Simulation summary

monoclinic LiTlCl₄ [C2/m, monoclinic] | r²SCAN + spin-orbit coupling | valence-band spin splitting Δv: 0.00 meV | linear-in-k valence-band spin-splitting parameter: 0.00 eV Å | spin-orbit-induced spin splitting in the conduction band: 0.00 meV | conduction band spin splitting parameter αc: 0.00 eV Å
orthorhombic Au₅Al₂Bi [Immm, orthorhombic] | r2SCAN meta-GGA | Im ε_inter at ħω = 0.5 eV: 76 | Im ε_inter at ħω = 0.75 eV: 54 | Im ε_inter at ħω = 1 eV: 42 | Im ε_inter at ħω = 1.25 eV: 37 | Im ε_inter at ħω = 1.5 eV: 32 | Im ε_inter at ħω = 2 eV: 21
monoclinic NbSe₂S [P2₁/m, monoclinic] | r²SCAN+rVV10 | Im ε_inter at ħω = 3 eV: 7.1 | Im ε_inter at ħω = 5 eV: 11
tetragonal Fe₂PtCu [I4/mmm, tetragonal] | r2SCAN meta-GGA | magnetisation μ0M: 1.48 T | spin polarization at the Fermi level: -55 %
cubic HfZrNi₄ [F4̄3m, cubic] | r2SCAN meta-GGA | real relative permittivity (n² − k²) at 633 nm: -14 | Im(ε) at 633 nm: 27
tetragonal BaMg₂Sb₂ [I4/mmm, tetragonal] | r²SCAN+rVV10 | minimum Mg–Sb interatomic distance: 2.87 Å | minimum Ba–Sb interatomic distance: 3.75 Å
Sn(SO4)2 [C2/m] | r²SCAN+rVV10 | effective mass of holes at 5° to the a-axis: 7.9 m₀ | mh* (∥ b): 10 m₀ | mh at 5° to the (001) plane normal: 20 m₀
rhombohedral MgSb₂Te₄ [R3̄m, rhombohedral] | r²SCAN+rVV10 | minimum Mg–Te interatomic distance: 2.97 Å | minimum Sb–Te interatomic distance: 2.98 Å